Calculated properties

Holes in Rb2CuVS4 (space group Fddd) was studied in r2SCAN + SOC (remark: The undoped crystal's own electrons and holes change the coefficient by 10 μV/K or more up to 10¹⁸ per cm³ at 900 K, and the second set's often at heavier doping and lower temperature too. Those values hang on the gap, and on giving electrons and holes the same relaxation time. r2SCAN usually makes a gap too narrow. HSE06 gives these bands a gap of 2.32 eV), where its max. power factor/τ (T = 300 K) equals 17 ×10¹⁰ W/(m K² s), its max. power factor/τ (T = 600 K) equals 31 ×10¹⁰ W/(m K² s) and its max. power factor/τ (T = 900 K) equals 39 ×10¹⁰ W/(m K² s).

Within HSE06 + SOC, mobile electrons in AlAuTe (space group C2/m) is found to have a thermoelectric power (TEP) at 900 K with doping of 1e+18 per cubic centimetre of -16 uV/K, a thermoelectric power (TEP) at 900 K with doping of 1e+19 per cubic centimetre of -17 uV/K, a thermoelectric power (TEP) at 900 K with doping of 1e+20 per cubic centimetre of -28 uV/K and a thermoelectric power (TEP) at 900 K with doping of 1e+21 per cubic centimetre of -68 uV/K.

Zr3GaN2 (space group P6_3/mmc) was studied in r2SCAN, where its Drude plasma energy equals 3.0 eV, its root-mean-square Fermi velocity equals 0.33 ×10⁶ m/s, its N_↑(EF) + N_↓(EF) equals 0.48 per eV per atom, its total e–ph coupling constant equals 0.62, its λtr equals 0.64 and its phonon energy at which the cumulative transport electron-phonon coupling reaches half its total equals 24 meV.

wurtzite copper(I) hydride was studied in r2SCAN + SOC (remark: The undoped crystal's own electrons and holes change the coefficient by 10 μV/K or more up to 10¹⁸ per cm³ at 600 K and up to 10¹⁹ at 900 K, and the second set's often at heavier doping and lower temperature too. Those values hang on the gap, and on giving electrons and holes the same relaxation time. r2SCAN usually makes a gap too narrow. HSE06 gives these bands a gap of 1.46 eV), where its 600 K thermoelectric power (TEP) without doping equals -70 uV/K and its 900 K thermoelectric power (TEP) without doping equals -47 uV/K.